Calculated properties

Within ωB97M-V//ωB97X-D3(BJ), the gas-phase dissociation Mo(CO)4(CNMe) → Mo(CO)3(CNMe) + CO (CNMe: methyl isocyanide) (remark: not checked against measurements) is found to have a dissociation energy at 0 K of 1.50 eV. a twofold-coordinated N with a dangling bond (bonded to two Si) near the Si$_{2}$N$_{2}$O/Si(001) interface (within non-crystalline Si$_{2}$N$_{2}$O, 4.7 Å from interface no. 2) was studied in r²SCAN (remark: one site in one model; shallow levels aren't counted), where its charge state stable for all Fermi levels in the Si band gap equals -1 e.